Calculations on KSc2F7 [Cmmm, orthorhombic] with r²SCAN yield a mh* (∥ a) of 4.1 m0 and a hole effective mass along the b axis of 9.6 m0.

With r²SCAN, we obtain for Sr2RuTaO6 [Fm-3m, cubic] a stiffness matrix element C11 of 334 GPa, a stiffness matrix element C12 of 121 GPa and a stiffness matrix element C44 of 64.5 GPa.

Calculations on HfCoIrGa [F-43m] with r²SCAN yield a density of states at the Fermi level of 0.28 per eV per atom.

With r2SCAN + spin-orbit coupling, we obtain for Tl2CeU3O12 [R-3m, rhombohedral] a valence-band spin splitting Δv of 0.00 meV, an α (VB spin splitting) of 0.00 eV Å, a SOC-induced conduction-band spin splitting of 0.00 meV and a conduction-band spin-splitting coefficient α of 0.00 eV Å.

Calculations on Li2MgBr4 [Cmmm, orthorhombic] with r²SCAN yield a G of 14.3 GPa, a Young's modulus E of 35.3 GPa, a negative ratio of transverse to axial strain of 0.24, a mass per unit volume of 3.58 g/cm³, a K of 22.1 GPa and an elastic anisotropy (universal index) of 0.34.

With r²SCAN, we obtain for LaHfNbIr2 [I-4m2, tetragonal] a N(EF) with SOC of 0.55 per eV per atom and an E_coh (SOC) of 6.59 eV atom⁻¹.

Calculations on Fr2AmB2O7 [C2/c] with r²SCAN yield a calculated smallest direct band-gap energy Eg,dir of 0.98 eV and a calculated electronic band gap Eg with SOC included of 1.05 eV.

Calculations on MgGa2S4 [R-3m, rhombohedral] with HSE yield a calculated band gap of 2.3 eV.

Calculations on GaF3 [R-3c, rhombohedral] with r2SCAN shifted to the HSE06 gap yield a direct absorption onset at α = 1 μm⁻¹ of 8.01 eV, a calculated onset energy in excess of the band gap Eg of 0.26 eV, a direct absorption onset at α = 10 μm⁻¹ of 8.43 eV, a direct absorption coefficient at 589 nm of 0.00 per μm and an ideal solar conversion efficiency of a 0.5 micron thick PV cell without phonon-assisted absorption of 0.0 %.

With r²SCAN, we obtain for Ca2Pd3GaAl4 [P-4m2, tetragonal] a distance between the nearest palladium and aluminum atoms of 2.50 angstrom, a distance between the nearest gallium and aluminum atoms of 2.56 angstrom and a distance between the nearest calcium and aluminum atoms of 3.22 angstrom.

With r²SCAN, we obtain for K2CdP2O7 [C2/c] an average Bader volume per K atom of 18.5 Å^3, an average Bader volume per Cd atom of 14.4 Å^3, an average Bader volume per P atom of 2.9 Å^3 and an average Bader volume per O atom of 15.6 Å^3.

Calculations on MgPuCl6 [C2/m, monoclinic] with r2SCAN+rVV10 shifted to the HSE06 gap yield a refractive index extrapolated to infinite wavelength of 1.86, an ε∞ of 3.45, a n(589 nm) of 1.92, a long-wavelength Δn of 0.102, a refractive-index anisotropy at 589 nm of 0.143 and a direct absorption onset at α = 1 μm⁻¹ of 2.71 eV.

Calculations on Ba2Mg3Ga2 [C2/m, monoclinic] with r²SCAN yield a stiffness matrix element C46 of -1.4 GPa.

Calculations on BaCd2As2S6 [Cmce, orthorhombic] with r2SCAN + spin-orbit coupling yield a valence-band spin splitting Δv of 0.00 meV, an α (VB spin splitting) of 0.00 eV Å, a SOC-induced conduction-band spin splitting of 0.00 meV and a conduction-band spin-splitting coefficient α of 0.00 eV Å.

Calculations on Pb2I3Br [P63mc] with r2SCAN shifted to the HSE06 gap + spin-orbit coupling yield a refractive index extrapolated to infinite wavelength of 2.50, an ε∞ of 6.27, a n(589 nm) of 2.84, a long-wavelength Δn of 0.093, a refractive-index anisotropy at 589 nm of 0.214 and a direct absorption onset at α = 1 μm⁻¹ of 2.23 eV.

Calculations on Rb2NaVBr6 [Fm-3m, cubic] with r2SCAN+U+rVV10 yield an effective density of states at the valence band edge at 300 K of 2.5e+20 cm^-3, an energy offset ΔE to the next same-spin valence band of 0.06 eV and a ΔE to VB top of opposite spin of 0.18 eV.